First-principles data

Q: What does PBE0-D3(BJ)//ωB97X-D3(BJ) give for the gas-phase ion-pair formation e⁻ + InH3(PMe3) → InH2(PMe3)⁺ + H⁻ + e⁻ (remark: not checked against measurements)?
A: The thermochemical threshold energy at 0 K is 7.64 eV.

Task: estimate the CCSD(T)//ωB97X-D3(BJ) result for gas-phase negative ion formation via e⁻ + SrI2 → SrI + I⁻ (remark: not checked against measurements).
Answer: thermochemical threshold energy at 0 K 0.67 eV

Q: What does CCSD(T)//ωB97X-D3(BJ) give for dissociative electron ionisation of isolated CHF2CF2CH2F to CHF2CF2CH2⁺ + F + 2e⁻ (cation rearranged) (parent molecule: 1,1,2,2,3-pentafluoropropane)?
A: The thermochemical threshold energy at 0 K is 12.66 eV.

Task: estimate the ωB97M-V//ωB97X-D3(BJ) result for the gas-phase dissociative ionization e⁻ + Sn(SH) → Sn + SH⁺ + 2 e⁻ (remark: not checked against measurements; an atom's spin-orbit lowering may be too small).
Answer: thermochemical threshold energy at 0 K 13.36 eV